With LDA, we obtain for a stack of two identically oriented GaS monolayers with a lateral offset midway between those of AbbA BccB and AbbA CaaC (P_⊥ = 1 GPa, sites bottom → top, anions uppercase) (remark: not checked against measurements) a relative energy (enthalpy) with respect to AbbA BccB stacking of 21.92 meV per unit cell and a van der Waals gap (distance between facing atomic planes) of 2.982 Å.